First-principles data

crystal & space group & case & method & remark & result \\
\hline
rhombohedral Al$_{7}$P$_{5}$As$_{2}$ & R3m & neutral arsenic-site vacancy (site 1 of 2), 56 atoms per supercell & PBEsol & doubtful: the moment doesn't fit the electron count, so bands are partly filled on this k-mesh & M$_{tot}$ per cell 0.778 μ_B; largest atomic spin magnetic moment 0.066 μ_B \\
orthorhombic Ni$_{6}$Cu$_{5}$Al & Immm & - & PBEsol & - & unit-cell edge length a 3.576 angstrom; b-axis length 6.859 angstrom; c 10.69 angstrom; volumetric mass density 8.826 g/cm^3; mean nearest-neighbor separation 2.462 angstrom; mean bond length at the Cu site for 12-fold coordination 2.491 angstrom \\
monoclinic ordered SnS$_{0.5}$Se$_{1.5}$ & P2/m & two-dimensional (2D) nanosheet, 2 monolayers & LDA & - & calculated lowest direct bandgap 0.800 eV \\
monoclinic GaAlS$_{2}$Se (010) & Cm & slab thickness = 7.5 Å & WC & - & calculated bandgap energy 2.07 eV \\
orthorhombic Ta$_{2}$Ru & Fmmm & - & r²SCAN & doubtful: the average over energy may be far from the value at the Fermi level itself, and can even change the other way & average DOS within approximately ±0.4 eV of the Fermi level 0.776 states/eV per atom \\
FeRh2In & Fm-3m & (110) surface, 4.4 Å film & PBEsol & - & average DOS within approximately ±0.2 eV of the Fermi level 0.686 states/eV per atom; spin polarization P close to the Fermi level -17.87 %; largest atomic spin magnetic moment 3.161 μ_B \\
MgSc2Hf & R-3m & (10-10) surface, 5.5 Å film & PBEsol & - & calculated bandgap energy 0.00 eV \\
tetragonal Be$_{12}$Mo & I4/mmm & neutral beryllium-site vacancy (10-fold site), 52 atoms per supercell & r²SCAN & - & mean outward relaxation of the nearest neighbours around the defect -0.027 angstrom; maximum host-atom displacement 0.057 angstrom \\